Simulation summary

CaO(100) on top of Ba3W2O9(11-20) by r2SCAN+rVV10 => interfacial work of separation 0.543 J m⁻², smallest cross-interface atomic separation 2.59 angstrom, interfacial dipole energy 0.787 eV
Fm-3m NaH(100) on P63mc CdSe(10-10) by r2SCAN+rVV10 => interfacial work of separation 0.488 J m⁻², smallest cross-interface atomic separation 1.90 angstrom, interfacial dipole energy -2.40 eV